DFT results

TiSnO4 (Pmn21), (100) surface, 9.2 Å film / PBEsol / mean distance to the nearest neighbour 1.890 Å / distance between the film's outermost nuclei 8.271 Å / shortest distance between two atoms 1.778 Å
tetragonal Re2Na2AsP (No. 99), neutral Re vacancy, referenced to the elemental phases, 24 atoms per supercell, biaxial ε_∥ = +3% in (001) / PBE / defect formation energy -0.28 eV
cubic Rb3KH4 (No. 221) / PBE / calculated band gap 2.62 eV
WSTe, neutral S-on-Te antisite in a sheet, 36-atom cell / r2SCAN / height between the outermost atoms 3.501 Å / mean outward shift of the defect site's first shell of neighbours -0.021 Å / largest shift of a host atom 0.121 Å
TiRuNiAl (P4mm), Sc substituting for Ti, 25% Sc / PBE / density of states within about 0.4 eV of the Fermi level 0.392 states/eV per atom
zinc-blende AlP (F-43m), (110) surface, 9.7 Å film / r2SCAN / ionization potential 6.00 eV
TaMoSe2Te2 (P3m1), neutral Se vacancy (next to 3 Mo), 24-atom cell, from the pure elements / PET-OMat-S (machine-learned potential) (remark: doubtful: it includes the strain energy of another functional's geometry) / defect formation energy 3.25 eV
orthorhombic MoSi2C3(010) slab (No. 44), film thickness 9.6 Å / PBE / work function 5.16 eV